Computed values

PBEsol on HSE06 geometries run on 4H-SiC (space group P63mc), interstitial N next to interstitial N, 4H polytype, charge +1, spin 1/2, about C1 symmetry, nucleus: C with 4 Si at 1.79 to 1.90 Å, 2.81 Å from the atom with the most spin (remark: this charge is never the stable one) finished: carbon-13 contact hyperfine coupling = 17.9 MHz, dipolar part of the ¹³C hyperfine interaction, (A∥ − A_iso)/2 = 3.67 MHz, spin-up minus spin-down electron count in the atom's Voronoi cell = 0.033 electrons